Relaxed structures from a DFT study of CH adsorbed on Si-terminated tetragonal WSi2(112) precovered with 4.8 Cl per nm²

They can include metastable forms and reference structures, such as a clean host or a free molecule. Learned potentials proposed many of the starting structures, and made any amorphous part.

A slab (CCl6HSi60W24), relaxed in rev-vdW-DF2 with the first 48 atoms held:
92
Lattice="12.8777 0 0 -3.2607 9.6582 0 0 0 25" pbc="T T F"
Si 3.079 3.092 6
Si 9.518 3.092 6
Si -0.154 6.311 6
Si 6.285 6.311 6
Si 3.051 9.531 6
Si 9.49 9.531 6
Si 5.51 2.3 6.67
Si 11.949 2.3 6.67
Si 2.276 5.519 6.67
Si 8.715 5.519 6.67
Si -0.957 8.739 6.67
Si 5.482 8.739 6.67
W 1.479 1.485 7.322
W 7.918 1.485 7.322
W 4.685 4.705 7.322
W 11.124 4.705 7.322
W 1.451 7.924 7.322
W 7.89 7.924 7.322
Si 3.887 0.671 7.973
Si 10.326 0.671 7.973
Si 0.654 3.89 7.973
Si 7.093 3.89 7.973
Si 3.86 7.109 7.973
Si 10.299 7.109 7.973
Si 3.085 3.098 8.643
Si 9.524 3.098 8.643
Si -0.148 6.317 8.643
Si 6.29 6.317 8.643
Si 3.057 9.537 8.643
Si 9.496 9.537 8.643
W 5.493 2.283 9.294
W 11.932 2.283 9.294
W 2.26 5.503 9.294
W 8.699 5.503 9.294
W -0.973 8.722 9.294
W 5.465 8.722 9.294
Si 1.462 1.468 9.946
Si 7.901 1.468 9.946
Si 4.668 4.688 9.946
Si 11.107 4.688 9.946
Si 1.435 7.907 9.946
Si 7.874 7.907 9.946
Si 3.893 0.676 10.616
Si 10.332 0.676 10.616
Si 0.66 3.896 10.616
Si 7.099 3.896 10.616
Si 3.866 7.115 10.616
Si 10.304 7.115 10.616
W 3.08 3.092 11.266
W 9.514 3.094 11.253
W -0.144 6.31 11.254
W 6.293 6.321 11.262
W 3.052 9.531 11.259
W 9.497 9.543 11.304
Si 5.516 2.293 11.877
Si 2.279 5.519 11.875
Si 8.703 5.53 11.883
Si -0.948 8.733 11.878
Si 5.485 8.746 11.889
Si 11.93 2.302 11.951
Si 1.495 1.495 12.698
Si 11.098 4.673 12.728
Si 7.901 1.46 12.811
Si 4.651 4.667 12.79
Si 1.436 7.881 12.774
Si 7.866 7.885 12.761
W 3.912 0.684 13.149
W 7.111 3.908 13.142
W 3.879 7.127 13.144
W 10.34 7.102 13.135
W 10.33 0.696 13.175
W 0.677 3.919 13.158
Si 3.038 3.04 13.884
Si 9.497 3.073 13.871
Si -0.18 6.238 13.867
Si 6.239 6.253 13.865
Si 9.61 9.357 13.88
Si 3.015 9.489 13.87
Si 5.544 2.365 14.496
Si 2.369 5.542 14.496
Si 8.887 5.464 14.495
Si -0.7 8.6 14.499
Si 5.508 8.789 14.502
Si -0.796 2.593 14.77
C 11.822 0.762 14.91
H 11.567 0.394 15.914
Cl 5.535 2.327 16.581
Cl 2.332 5.528 16.579
Cl 8.686 5.552 16.569
Cl -0.758 8.608 16.585
Cl 5.494 8.726 16.59
Cl 11.661 3.381 16.664

A slab (CCl6HSi60W24), relaxed in rev-vdW-DF2 with the first 48 atoms held:
92
Lattice="12.8777 0 0 -3.2607 9.6582 0 0 0 25" pbc="T T F"
Si 3.079 3.092 6
Si 9.518 3.092 6
Si -0.154 6.311 6
Si 6.285 6.311 6
Si 3.051 9.531 6
Si 9.49 9.531 6
Si 5.51 2.3 6.67
Si 11.949 2.3 6.67
Si 2.276 5.519 6.67
Si 8.715 5.519 6.67
Si -0.957 8.739 6.67
Si 5.482 8.739 6.67
W 1.479 1.485 7.322
W 7.918 1.485 7.322
W 4.685 4.705 7.322
W 11.124 4.705 7.322
W 1.451 7.924 7.322
W 7.89 7.924 7.322
Si 3.887 0.671 7.973
Si 10.326 0.671 7.973
Si 0.654 3.89 7.973
Si 7.093 3.89 7.973
Si 3.86 7.109 7.973
Si 10.299 7.109 7.973
Si 3.085 3.098 8.643
Si 9.524 3.098 8.643
Si -0.148 6.317 8.643
Si 6.29 6.317 8.643
Si 3.057 9.537 8.643
Si 9.496 9.537 8.643
W 5.493 2.283 9.294
W 11.932 2.283 9.294
W 2.26 5.503 9.294
W 8.699 5.503 9.294
W -0.973 8.722 9.294
W 5.465 8.722 9.294
Si 1.462 1.468 9.946
Si 7.901 1.468 9.946
Si 4.668 4.688 9.946
Si 11.107 4.688 9.946
Si 1.435 7.907 9.946
Si 7.874 7.907 9.946
Si 3.893 0.676 10.616
Si 10.332 0.676 10.616
Si 0.66 3.896 10.616
Si 7.099 3.896 10.616
Si 3.866 7.115 10.616
Si 10.304 7.115 10.616
W 3.063 3.102 11.271
W 9.541 3.096 11.321
W -0.148 6.291 11.28
W 6.283 6.313 11.256
W 3.054 9.541 11.258
W 9.492 9.543 11.275
Si 5.516 2.294 11.874
Si 11.939 2.294 11.938
Si 2.259 5.522 11.873
Si 8.715 5.525 11.882
Si -0.957 8.746 11.878
Si 5.475 8.732 11.863
Si 7.868 1.454 12.737
Si 4.665 4.689 12.737
Si 11.138 4.726 12.746
Si 7.851 7.916 12.744
Si 1.491 1.46 12.754
Si 1.431 7.89 12.795
W 10.316 0.643 13.144
W 3.918 0.69 13.145
W 7.085 3.925 13.139
W 3.887 7.135 13.133
W 10.31 7.144 13.152
W 0.702 3.924 13.279
Si 3.119 3.051 13.857
Si 9.343 3.198 13.904
Si -0.174 6.303 13.886
Si 6.23 6.293 13.863
Si 3.008 9.491 13.863
Si 9.486 9.477 13.892
Si 12.131 2.081 14.444
Si 5.559 2.381 14.506
Si 2.545 5.505 14.491
Si 8.577 5.777 14.5
Si -0.783 8.701 14.506
Si 5.483 8.79 14.479
C 10.367 2.097 14.929
Cl 0.422 3.254 15.87
H 10.042 1.866 15.951
Cl 5.538 2.284 16.591
Cl 2.545 5.593 16.577
Cl 8.598 5.713 16.59
Cl -0.868 8.705 16.595
Cl 5.459 8.785 16.569

A slab (Cl6Si60W24), relaxed in rev-vdW-DF2 with the first 48 atoms held:
90
Lattice="12.8777 0 0 -3.2607 9.6582 0 0 0 25" pbc="T T F"
Si 3.079 3.092 6
Si 9.518 3.092 6
Si -0.154 6.311 6
Si 6.285 6.311 6
Si 3.051 9.531 6
Si 9.49 9.531 6
Si 5.51 2.3 6.67
Si 11.949 2.3 6.67
Si 2.276 5.519 6.67
Si 8.715 5.519 6.67
Si -0.957 8.739 6.67
Si 5.482 8.739 6.67
W 1.479 1.485 7.322
W 7.918 1.485 7.322
W 4.685 4.705 7.322
W 11.124 4.705 7.322
W 1.451 7.924 7.322
W 7.89 7.924 7.322
Si 3.887 0.671 7.973
Si 10.326 0.671 7.973
Si 0.654 3.89 7.973
Si 7.093 3.89 7.973
Si 3.86 7.109 7.973
Si 10.299 7.109 7.973
Si 3.085 3.098 8.643
Si 9.524 3.098 8.643
Si -0.148 6.317 8.643
Si 6.29 6.317 8.643
Si 3.057 9.537 8.643
Si 9.496 9.537 8.643
W 5.493 2.283 9.294
W 11.932 2.283 9.294
W 2.26 5.503 9.294
W 8.699 5.503 9.294
W -0.973 8.722 9.294
W 5.465 8.722 9.294
Si 1.462 1.468 9.946
Si 7.901 1.468 9.946
Si 4.668 4.688 9.946
Si 11.107 4.688 9.946
Si 1.435 7.907 9.946
Si 7.874 7.907 9.946
Si 3.893 0.676 10.616
Si 10.332 0.676 10.616
Si 0.66 3.896 10.616
Si 7.099 3.896 10.616
Si 3.866 7.115 10.616
Si 10.304 7.115 10.616
W 3.083 3.098 11.256
W 9.522 3.097 11.256
W -0.151 6.317 11.257
W 6.288 6.316 11.256
W 3.055 9.536 11.257
W 9.494 9.536 11.256
Si 5.509 2.302 11.877
Si 11.948 2.302 11.877
Si 2.275 5.521 11.877
Si 8.714 5.522 11.877
Si -0.957 8.741 11.877
Si 5.482 8.741 11.877
Si 1.452 1.461 12.795
Si 7.891 1.46 12.795
Si 4.658 4.68 12.794
Si 11.096 4.68 12.795
Si 1.425 7.899 12.795
Si 7.863 7.899 12.796
W 3.907 0.693 13.145
W 10.347 0.693 13.145
W 0.674 3.912 13.145
W 7.113 3.912 13.145
W 3.88 7.131 13.145
W 10.318 7.132 13.145
Si 3.042 3.057 13.871
Si 9.481 3.056 13.872
Si -0.192 6.276 13.872
Si 6.248 6.275 13.872
Si 3.014 9.495 13.872
Si 9.454 9.495 13.871
Si 12 2.348 14.492
Si 5.559 2.351 14.492
Si 2.327 5.57 14.492
Si 8.768 5.568 14.492
Si -0.907 8.79 14.492
Si 5.532 8.79 14.491
Cl 5.533 2.325 16.576
Cl 11.978 2.322 16.576
Cl 2.3 5.546 16.576
Cl 8.74 5.544 16.576
Cl -0.934 8.765 16.577
Cl 5.507 8.764 16.576
